tetragonal BaCuAlSi$_{2}$ [I-4m2, tetragonal]; HSE06; DOS within ~0.2 eV of E$_{F}$: 0.166 states/eV per atom
PdNi2InSb [P3m1], at 2.5 GPa; mBEEF; DOS within ~0.2 eV of E$_{F}$: 0.483 states/eV per atom
tetragonal PdNiSn$_{4}$ [P4/mmm, tetragonal], at 4 gigapascals; vdW-DF3-opt1; DOS within ~0.2 eV of E$_{F}$: 0.423 states/eV per atom
tetragonal Au$_{4}$BP [P4/mmm, tetragonal]; mBEEF; DOS within ~0.2 eV of E$_{F}$: 0.423 states/eV per atom
CrB-type ZrSi; r²SCAN; DOS within ~0.2 eV of E$_{F}$: 0.266 states/eV per atom; Fermi-surface average of v$_{F}$: 5.119 10⁵ m/s; G$_{Hill}$: 96.54 GPa; aggregate Young's modulus Y (VRH): 238.2 GPa; Voigt-Reuss-Hill Poisson ratio ν$_{VRH}$: 0.234; longitudinal sound velocity v$_{l}$ (polycrystalline): 7.029 km/s
cubic ZrZnGa [F-43m, cubic]; r²SCAN; DOS within ~0.2 eV of E$_{F}$: 0.499 states/eV per atom; Fermi-surface average of v$_{F}$: 5.160 10⁵ m/s; ħω_p (directional average): 4.397 eV; ⟨ρλ⟩ (orientational average): 13.53 10⁻¹⁶ Ω m²
tetragonal BaIrGe [P4/nmm, tetragonal], (001)-plane biaxial strain: +3%, cell clamped out of plane; HSE06; DOS within ~0.2 eV of E$_{F}$: 0.611 states/eV per atom; strain energy: 23.19 meV/atom; half-trace of the in-plane stress tensor (compression negative): 3.958 GPa
tetragonal TaAg$_{2}$Cu$_{3}$ [P4mm, tetragonal]; SCAN; DOS within ~0.2 eV of E$_{F}$: 0.472 states/eV per atom
rhombohedral Ca$_{2}$Pd$_{3}$Si [R-3m, rhombohedral], (11-20)-plane biaxial strain: +2%, cell clamped out of plane; HSE06; DOS within ~0.2 eV of E$_{F}$: 0.187 states/eV per atom; strain energy: 10.17 meV/atom; half-trace of the in-plane stress tensor (compression negative): 4.242 GPa
tetragonal MgLa$_{2}$Y [I-4m2, tetragonal]; r²SCAN (remark: doubtful: the average over energy may be far from the value at the Fermi level itself, and can even change the other way); DOS within ~0.2 eV of E$_{F}$: 1.402 states/eV per atom
orthorhombic AgCuIn$_{2}$Bi$_{2}$ [F222, orthorhombic]; PBEsol; DOS within ~0.2 eV of E$_{F}$: 0.381 states/eV per atom
Mo3S5Te [P3m1]; optB88-vdW; DOS within ~0.2 eV of E$_{F}$: 0.402 states/eV per atom
MoCu3 [Pm-3m]; r²SCAN (remark: not the ground state); DOS within ~0.2 eV of E$_{F}$: 1.179 states/eV per atom; Fermi-surface average of v$_{F}$: 1.971 10⁵ m/s; near-E$_{F}$ spin polarization: -71.94 %; largest local magnetic moment (spin contribution): 1.413 μB
trigonal W$_{2}$TiSe$_{4}$Te$_{2}$ [P3m1, trigonal], in the unit cell of W$_{2}$CrSe$_{4}$Te$_{2}$; HSE06; DOS within ~0.2 eV of E$_{F}$: 0.267 states/eV per atom
cubic Cu$_{3}$Ge [Pm-3m, cubic]; SCAN+rVV10; DOS within ~0.2 eV of E$_{F}$: 0.298 states/eV per atom; Fermi-surface average of v$_{F}$: 10.22 10⁵ m/s
trigonal SiGe$_{4}$C [P3m1, trigonal], at 4.5 gigapascals; GFN1-xTB (tight binding); DOS within ~0.2 eV of E$_{F}$: 0.114 states/eV per atom
cubic TiCuCoAl [F-43m, cubic]; SCAN (remark: doubtful: a missing or small moment may come from starting with too little spin, or none); DOS within ~0.2 eV of E$_{F}$: 0.827 states/eV per atom; Fermi-surface average of v$_{F}$: 2.666 10⁵ m/s
tetragonal Ti$_{4}$CN [I-4m2, tetragonal]; HSE06; DOS within ~0.2 eV of E$_{F}$: 0.353 states/eV per atom
tetragonal WIrCu [P4/nmm, tetragonal], in the unit cell of RuIrCu; HISS+SOC; DOS within ~0.2 eV of E$_{F}$: 0.488 states/eV per atom
hcp Ni [P6$_{3}$/mmc, hexagonal], [1-100]–[11-20] shear strain: +1.5%; r2SCAN+rVV10; DOS within ~0.2 eV of E$_{F}$: 1.465 states/eV per atom; Fermi-surface average of v$_{F}$: 2.643 10⁵ m/s; near-E$_{F}$ spin polarization: -80.04 %; largest local magnetic moment (spin contribution): 0.696 μB; vs experiment: unstrained Ni (fcc, Fm-3m): ordered moment = 0.6 μB (for Ni, 0 K, neutron diffraction)
tetragonal Cu$_{4}$As [I4/m, tetragonal], +2.4% [110] uniaxial strain; WC; DOS within ~0.2 eV of E$_{F}$: 0.299 states/eV per atom
tetragonal Y$_{3}$CoZn$_{2}$ [P4/mmm, tetragonal]; HSE06; DOS within ~0.2 eV of E$_{F}$: 0.530 states/eV per atom; near-E$_{F}$ spin polarization: -4.06 %; G$_{Hill}$: 40.60 GPa; aggregate Young's modulus Y (VRH): 100.1 GPa; elastic tensor component C$_{11}$: 105.4 GPa; elastic tensor component C$_{12}$: 37.70 GPa
Cd2PtAg [Pmmm], on the lattice of Mg2PtAg; LDA (VWN); DOS within ~0.2 eV of E$_{F}$: 0.308 states/eV per atom; Fermi-surface average of v$_{F}$: 9.562 10⁵ m/s
hcp Zn [P63/mmc], started as hcp; HISS; DOS within ~0.2 eV of E$_{F}$: 0.151 states/eV per atom; Fermi-surface average of v$_{F}$: 16.88 10⁵ m/s